Calculated properties

crystal	space group	system	method	result
monoclinic NiN4H6O4	C2/m	-	LDA	effective mass of electrons 2.89 m_0
1T-SiTe2	P-3m1	-1.5% uniaxial strain along [11-20]	rVV10	atomic volume 28.6 Å³ per atom